DFT results

When initially bare bixbyite Y2O3(111), after replacing 6.2 O per nm² by S (1.94 nm² cell) is calculated with r2SCAN+rVV10 (remark: a rebuilt layer, which a real surface needn't reach), the initial mean Bader charge of surface Y later bonded to 1 added S is 2.19 e, the mean Bader charge of surface Y bonded to 1 added S, after modification is 2.15 e, the average initial length of the Y–O back bonds left unbroken by the modification, for surface Y atoms that bond to 1 added S is 2.266 angstrom and the mean Y–O back-bond length after modification, intact back bonds of surface Y bonded to 1 added S is 2.244 angstrom.
We ran r2SCAN+rVV10 on α-Al2O3(1-102) (initially bare) at a coverage of 8.2 HF/nm² (1.22 nm² cell) and found that its initial mean Bader charge of surface O later bonded to 1 added H is -1.70 e, its mean Bader charge of surface O bonded to 1 added H, after modification is -1.54 e, its average initial length of the O–Al back bonds left unbroken by the modification, for surface O atoms that bond to 1 added H is 1.845 angstrom and its mean O–Al back-bond length after modification, intact back bonds of surface O bonded to 1 added H is 1.958 angstrom.
When Ge(100)-(2×1) whose dimer atoms each bear one Cl, after 6.3 O per nm² have adsorbed (1.28 nm² cell) is calculated with r2SCAN+rVV10 (remark: a rebuilt layer, which a real surface needn't reach), the initial mean Bader charge of surface Ge later bonded to 1 added O is 0.39 e, the mean Bader charge of surface Ge bonded to 1 added O, after modification is 1.03 e, the average initial length of the Ge–Ge back bonds left unbroken by the modification, for surface Ge atoms that bond to 1 added O is 2.452 angstrom and the average backbond length to Ge after the modification for surface Ge bound to 1 of the added O (intact backbonds only) is 2.438 angstrom.
We ran r2SCAN+rVV10 on β-Si3N4(10-10) with 4.5 NH2 and 4.5 NH per nm², after adsorbing 3.0 HCl per nm² (1.32 nm² cell) and found that its initial mean Bader charge of surface N later bonded to 1 added H is -1.78 e, its mean Bader charge of surface N bonded to 1 added H, after modification is -1.68 e, its average initial length of the N–Si back bonds left unbroken by the modification, for surface N atoms that bond to 1 added H is 1.721 angstrom and its mean N–Si back-bond length after modification, intact back bonds of surface N bonded to 1 added H is 1.819 angstrom.
When Si0.5Ge0.5(100)-(2×1), with one H on each dimer atom, after adsorbing 4.9 HCl per nm² (1.23 nm² cell) is calculated with r2SCAN+rVV10 (remark: a rebuilt layer, which a real surface needn't reach; one random arrangement of the alloy), the initial mean Bader charge of surface Ge later bonded to 1 added H is 0.10 e and the mean Bader charge of surface Ge bonded to 1 added H, after modification is 0.70 e.
We ran r2SCAN+rVV10 on initially bare Si(111), with adatoms and rest atoms (2×2), after adsorbing 7.8 I per nm² (1.53 nm² cell) (remark: a rebuilt layer, which a real surface needn't reach) and found that its initial mean Bader charge of surface Si later bonded to 1 added I is 0.02 e, its mean Bader charge of surface Si bonded to 1 added I, after modification is 0.44 e, its average initial length of the Si–Si back bonds left unbroken by the modification, for surface Si atoms that bond to 1 added I is 2.394 angstrom and its average backbond length to Si after the modification for surface Si bound to 1 of the added I (intact backbonds only) is 2.358 angstrom.
When initially clean Mo(211) after adsorption of 6.2 S atoms per nm² (0.97 nm² cell) is calculated with r2SCAN+rVV10 (remark: r2SCAN+rVV10's magnetism here may be an artefact), the initial mean Bader charge of surface Mo later bonded to 1 added S is -0.03 e, the mean Bader charge of surface Mo bonded to 1 added S, after modification is 0.28 e, the average initial length of the Mo–Mo back bonds left unbroken by the modification, for surface Mo atoms that bond to 1 added S is 2.685 angstrom and the average backbond length to Mo after the modification for surface Mo bound to 1 of the added S (intact backbonds only) is 2.697 angstrom.
We ran r2SCAN+rVV10 on initially bare rutile SnO2(110), after replacing 2.3 O per nm² by 2 F each (1.29 nm² cell) (remark: sensitive to the slab's thickness) and found that its initial mean Bader charge of surface Sn later bonded to 1 added F is 2.55 e, its mean Bader charge of surface Sn bonded to 1 added F, after modification is 2.63 e, its average initial length of the Sn–O back bonds left unbroken by the modification, for surface Sn atoms that bond to 1 added F is 2.081 angstrom and its mean Sn–O back-bond length after modification, intact back bonds of surface Sn bonded to 1 added F is 2.069 angstrom.